{"formula": "Ru(0001)-(1×1)-H with H in fcc sites", "case": "reaction Hf(NMe2)4 → C8H23HfN4* + H* (by C-H scission; Hf(NMe2)4 = tetrakis(dimethylamido)hafnium), at a gas pressure of 10 Pa, in a 1.01 nm² simulation cell", "xc": "transition-state theory on optB88-vdW//r²SCAN+rVV10", "remark": "r2SCAN+rVV10 missed its lab check on sticking probabilities; another reaction may be faster; assumes that the H is carried off; from a constrained structure, not a true saddle; with estimated vibrations", "log10 of the net rate per site in s⁻¹, ignoring competing reactions (150 °C)": -2.3, "log10 of the net rate per site in s⁻¹, ignoring competing reactions (250 °C)": -2.4, "log10 of the net rate per site in s⁻¹, ignoring competing reactions (350 °C)": -2.4, "log10 of the net rate per site in s⁻¹, ignoring competing reactions (450 °C)": -2.4}
{"formula": "a-SiO2 slab with 4.1 surface OH per nm²", "case": "bis(ethylcyclopentadienyl)ruthenium adsorbed on a full inhibitor layer of phenol (bound by phenol + OH* → C6H5O* + H2O; 4.1 per nm²), at a gas pressure of 10 Pa, in a 1.45 nm² simulation cell", "xc": "transition-state theory on optB88-vdW//r²SCAN+rVV10", "remark": "not checked against measurements; one patch of a glass that a learned potential made; the slab has a lower form; with estimated vibrations", "log10 of the equilibrium fractional coverage by the intact molecule, ignoring reactions (250 °C)": -4.0}
{"formula": "amorphous Si3N4, surface groups: 4.3 NH2/nm² + 4.3 NH/nm²", "case": "bis(ethylcyclopentadienyl)ruthenium adsorbed on a full inhibitor layer of pinacolborane (bound by HBpin + H* → BC6H12O2* + H2; 1.7 per nm²), 1.16 nm² of surface per supercell", "xc": "r²SCAN+rVV10", "remark": "not checked against measurements; one patch of a glass that a learned potential made; the slab has a lower form", "molecular adsorption energy (negative if bound) [eV]": -0.74}
{"formula": "hydroxylated rutile SnO2(110) surface, terminal OH density 4.7 nm⁻² and bridging OH density 4.7 nm⁻²", "case": "reaction O-H* + Ru(EtCp)2 → O-Ru(EtCp)* + EtCpH (Ru(EtCp)2 = bis(ethylcyclopentadienyl)ruthenium) at a full inhibitor layer of (dimethylamino)trimethylsilane (bound by SiMe3(NMe2) + H* → SiC3H9* + C2H7N; 2.3 per nm²), less one molecule per cell,, at a gas pressure of 10 Pa, in a 1.29 nm² simulation cell", "xc": "transition-state theory on rev-vdW-DF2//r²SCAN+rVV10", "remark": "not checked against measurements; sensitive to the slab's thickness; with estimated vibrations", "Arrhenius activation energy of desorption of the gaseous product (250 °C) [eV]": 1.50, "log10 of the rate constant of desorption of the gaseous product in s⁻¹ (250 °C)": 2.9}
{"formula": "pristine TiN(100)", "case": "reaction [C6H6N]* + GaMe3 → Me* + [C6H6N]GaMe2 (GaMe3 = trimethylgallium) at a full inhibitor layer of aniline (bound by aniline → C6H6N* + ½ H2; 4.5 per nm²), at a gas pressure of 10 Pa, in a 1.78 nm² simulation cell", "xc": "transition-state theory on r²SCAN+rVV10", "remark": "not checked against measurements; a higher saddle may lie on the way; from a constrained structure, not a true saddle; with estimated vibrations", "log10 of the net rate per site in s⁻¹, ignoring competing reactions (150 °C)": -24.9, "log10 of the net rate per site in s⁻¹, ignoring competing reactions (250 °C)": -20.5, "log10 of the net rate per site in s⁻¹, ignoring competing reactions (350 °C)": -17.5}
{"formula": "a-HfO2 slab with 6.7 surface OH per nm²", "case": "reaction O-H* + Hf(NMe2)4 → O-Hf(NMe2)3* + HNMe2 (Hf(NMe2)4 = tetrakis(dimethylamido)hafnium) at a full inhibitor layer of (3-aminopropyl)triethoxysilane (bound by APTES + H* → SiC7H18NO2* + C2H6O; 1.7 per nm²), less one molecule per cell,, at a gas pressure of 10 Pa, in a 1.19 nm² simulation cell", "xc": "transition-state theory on ωB97M-V//r²SCAN+rVV10", "remark": "not checked against measurements; one patch of a glass that a learned potential made; the reference layer relaxed to a lower form; with estimated vibrations", "Arrhenius activation energy of the reaction from the adsorbed state (250 °C) [eV]": 0.39, "log10 of the rate constant of the reaction from the adsorbed state in s⁻¹ (250 °C)": 9.4, "log10 of the reverse rate constant in s⁻¹ (250 °C)": 7.4, "log10 of the reaction probability per collision (250 °C)": 0.0}
{"formula": "bare W(110)", "case": "reaction Hf(NMe2)4 → Hf(NMe2)3* + NMe2* (Hf(NMe2)4 = tetrakis(dimethylamido)hafnium) at a full inhibitor layer of butanethiol (bound by BuSH → C4H9S* + ½ H2; 6.1 per nm²), 1.48 nm² cell, gas at 10 Pa", "xc": "transition-state theory on rev-vdW-DF2//r²SCAN+rVV10", "remark": "not checked against measurements; from a constrained structure, not a true saddle; with estimated vibrations", "log10 of the rate constant of the reaction from the adsorbed state in s⁻¹ (250 °C)": -79.3}
{"formula": "model ruthenium native oxide, disordered RuO2 on Ru(0001), OH density 3.8 per nm²", "case": "reaction HfCp(OMe)3 → Hf(OMe)3* + C5H5* (HfCp(OMe)3 = (cyclopentadienyl)trimethoxohafnium), at a gas pressure of 10 Pa, in a 1.57 nm² simulation cell", "xc": "transition-state theory on optB88-vdW//r²SCAN+rVV10", "remark": "r2SCAN+rVV10 missed its lab check on sticking probabilities; a lower path may exist; includes a change of the surface's moments; includes a rearrangement of the surface; its electronic state is in doubt; one patch of a glass that a learned potential made; with estimated vibrations", "log10 of the rate constant of the reaction from the adsorbed state in s⁻¹ (250 °C)": -2.4}